Calculated properties

According to PBE+U, a sheet of MnPtSe3S (remark: doubtful: it includes the strain energy of another functional's geometry) has an enthalpy of mixing from the two-dimensional end members MnPtS4 and MnPtSe4 of the same structure type of 3.145 meV atom⁻¹.